Computed values

Formula & Symmetry & System & Method & Remark & Formation enthalpy [eV] \\
\hline
Lu4Sr3O9 & R3 & neutral Lu-site vacancy (site 4 of 4), 32-atom supercell, elemental reference states & WC & doubtful: it includes the strain energy of another functional's geometry & 12.2 \\